{"formula": "C8H4IO3Re", "sg": "P212121", "xc": "r2SCAN+rVV10", "average partial charge on rhenium by Bader partitioning [e]": 1.30, "average partial charge on hydrogen by Bader partitioning [e]": 0.14, "average partial charge on carbon by Bader partitioning [e]": 0.20, "average partial charge on oxygen by Bader partitioning [e]": -1.22, "average partial charge on iodine by Bader partitioning [e]": 0.21}
{"formula": "CsH₃P₂O₇·H₂O", "sg": "No. 2", "xc": "r2SCAN meta-GGA", "∂E_g/∂p [meV/GPa]": 84.4, "calculated change in band gap per unit volumetric strain [eV]": -1.59, "calculated a_V (lowest direct gap) [eV]": -1.65, "hydrostatic bulk modulus [GPa]": 18.9}
{"formula": "intermetallic Sc₃Au₂Ga₃", "sg": "No. 189", "xc": "r2SCAN meta-GGA", "reflectance at 450 nm [%]": 46, "reflectance at 550 nm [%]": 53, "reflectance at 633 nm [%]": 59, "reflectance at 650 nm [%]": 61}
{"formula": "scandium bismuth telluride (Sc₆Bi₅Te)", "sg": "No. 12", "xc": "r2SCAN+rVV10", "unscreened intraband plasma energy [eV]": 3.00, "lowest plasmon excitation energy [eV]": 15.59, "opaque-surface solar absorptance α_sol [%]": 56, "luminous transmittance T_lum for a 10 nm thin film [%]": 27, "width of the energy range where the principal components of Re ε differ in sign [eV]": 0.00, "average imaginary part of the interband relative permittivity (800–2500 nm)": 11}
{"formula": "NiPdPt2", "sg": "R-3m", "xc": "r2SCAN meta-GGA", "absolute local spin moment on Ni including SOC [μ_B]": 1.11, "absolute local spin moment on Pd including SOC [μ_B]": 0.30, "absolute local spin moment on Pt including SOC [μ_B]": 0.27, "net spin magnetic moment including spin–orbit interaction [μB per formula unit]": 1.85}
{"formula": "cesium magnesium vanadium chloride (CsMgVCl₆)", "sg": "No. 5", "xc": "r2SCAN+U+rVV10", "magnetization M [Bohr magnetons per atom]": 0.22}
{"formula": "LaLiPH", "sg": "No. 129", "xc": "HSE06 hybrid DFT", "calculated smallest direct gap [eV]": 1.01, "calculated E_g^SOC [eV]": 0.94}
{"formula": "barium strontium platinum boride (BaSr₂Pt₇B₂)", "sg": "No. 166", "xc": "r2SCAN meta-GGA", "unscreened intraband plasma energy [eV]": 3.15, "minimum principal-axis bare plasma energy ħω_p,min [eV]": 2.63, "lowest plasmon excitation energy [eV]": 12.39, "−ε_1/ε_2 at 633 nm": 0.35, "opaque-surface solar absorptance α_sol [%]": 41, "luminous transmittance T_lum for a 10 nm thin film [%]": 31}
{"formula": "cesium thallium zinc fluoride (CsTlZnF₆)", "sg": "No. 74", "xc": "r2SCAN meta-GGA", "5p-projected electron count per Cs site in the occupied bands": 6.0, "band center ε_5p − E_VBM of occupied Cs states [eV]": -6.21, "6s-projected electron count per Tl site in the occupied bands": 0.6, "band center ε_6s − E_VBM of occupied Tl states [eV]": -6.19, "6p-projected electron count per Tl site in the occupied bands": 0.5, "band center ε_6p − E_VBM of occupied Tl states [eV]": -4.01}
{"formula": "Pd3Au", "sg": "Pmmn", "xc": "r2SCAN meta-GGA", "ω_p [eV]": 3.82, "rms band velocity at the Fermi level [×10⁵ m/s]": 2.82, "ρ_0λ product [×10⁻¹⁶ Ω m²]": 12.3, "smallest intraband plasma frequency [eV]": 3.38, "maximum plasma frequency [eV]": 4.48, "best-axis ρλ [×10⁻¹⁶ Ω m²]": 10.0}
{"formula": "Ca2NiPdSn4", "sg": "Amm2", "xc": "r2SCAN meta-GGA", "interband part of Im ε(ω) at a photon energy of 0.5 eV": 34, "interband part of Im ε(ω) at a photon energy of 0.75 eV": 30, "interband part of Im ε(ω) at a photon energy of 1 eV": 18, "interband part of Im ε(ω) at a photon energy of 1.25 eV": 19, "interband part of Im ε(ω) at a photon energy of 1.5 eV": 18, "interband part of Im ε(ω) at a photon energy of 2 eV": 18}
{"formula": "Tl₄OIF", "sg": "No. 11", "xc": "r2SCAN+rVV10", "minimum thallium–oxygen bond distance d_min [Å]": 2.29, "minimum thallium–fluorine bond distance d_min [Å]": 2.48, "minimum thallium–iodine bond distance d_min [Å]": 3.46}